Calculated properties

PET-OMat-S (machine-learned potential) gives PbHg3SeTe3 [R3m] a heat of formation of -0.2 eV/atom.
PET-OMat-S (machine-learned potential) predicts that Al3 Pd1 Sr1 [#107] has a heat of formation of -0.5 eV/atom.
SevenNet-0 (machine-learned potential) gives BaRh3B2 [P6/mmm] a heat of formation of -0.4 eV/atom.
MS2 gives TiSiO4 (titanium orthosilicate) [#119] (remark: doubtful: it includes the strain energy of another functional's geometry) a heat of formation of -2.8 eV/atom.
PET-OMAD-S (machine-learned potential) predicts that Pb7STe6 [R-3m] has a heat of formation of -0.4 eV/atom.
LDA gives Hf1 Zn1 Zr1 [#107] a heat of formation of -0.2 eV/atom.
LDA predicts that Cd1 Li2 Se4 Sn1 [#121] has a heat of formation of -0.8 eV/atom.
HSE06 gives Hf1 Mg1 N4 Ti1 Zn1 [#10] a heat of formation of -1.2 eV/atom.